- rhombohedral ordered Ga0.6Al0.4P0.8As0.2 in R3m, +1.5% (0001) biaxial strain: DFT (r2SCAN) (remark: doubtful) CBM effective mass 0.36 m_e
- orthorhombic tetrachloromethane in Cmc2_1: HSE06+D3 CBM effective mass 2.98 m_e